{"compound": "trigonal S3 Sr2 Y1", "space_group": "P-3m1, No. 164", "method": "DFT (PBEsol)", "formation energy [eV/atom]": -2.17}